formula & space group & case & functional & frequency at 50% cumulative lattice thermal conductivity [cm^-1] & frequency at 90% cumulative lattice thermal conductivity [cm^-1] \\
\hline
monoclinic SnTi$_3$O$_8$ & #3 & temp. 600 K & r2SCAN & 83 & 264 \\